DFT results

r2SCAN+rVV10 predicts that monoclinic ZnBeGe2N4 in #7 has a formation energy of -0.59 eV per atom. DFT (PBEsol) predicts that Hf24VGe15 in Imm2 has a formation energy of -0.70 eV per atom. DFT (r2SCAN) predicts that Y9Ga5S21 in R3 has a formation energy of -1.82 eV per atom. DFT (r2SCAN) predicts that rhombohedral Mg17Zn9MoO27 in #160 has a formation energy of -2.38 eV per atom. OFR2 predicts that Fe2Co3 in I4/mmm has a formation energy of -0.09 eV per atom. r2SCAN+rVV10 gives monoclinic CsSbI4 in #15 a formation energy of -0.83 eV per atom. DFT (r2SCAN) predicts that CuGaTeS in I212121 has a formation energy of -0.46 eV per atom. DFT (r2SCAN) predicts that cubic Fe in #225 (without spin polarization) has a formation energy of 0.74 eV per atom.